DFT results

Q: What does LDA give for Hf$_{4}$Si$_{2}$CO (P$\bar{3}$m1)?
A: The theoretical band gap is 0.00 eV.

Task: estimate the BLYP result for Ag$_{2}$Bi$_{2}$ZrO$_{4}$Se$_{2}$ (I4/mmm).
Answer: theoretical band gap 0.68 eV